Simulation summary

According to GFN1-xTB (tight binding), Al3PAs2 (I-4m2, #119) (+2% isotropic strain within the (001) plane) has an energy difference ΔE with respect to the unstrained lattice of 4.364 meV per atom and a mean in-plane stress (negative in compression) of 1.582 GPa.
According to SevenNet-0+D3(BJ) (machine-learned potential), MgGeP2O8 (C2/m) (remark: without LO-TO splitting) has a top zone-centre optical mode of 1195 cm-1.